Computed values

1. clean Cu(111), surface Cu atom (bonded to 9 Cu, and to C and Al of the adsorbate; 0.3 Å above the adsorbate-free surface's top heavy atom) beside intact adsorbed AlEt3, adsorption density 1.14 nm⁻²: RPBE ΔSCF on r2SCAN+rVV10 geometries (remark: its lab check passed, but had no case like this) Cu 2p3/2 core-level binding energy (CLBE, Fermi-level reference, aligned to one measured peak) 932.78 eV, Cu 2p3/2 core-level shift with respect to the substrate line -0.03 eV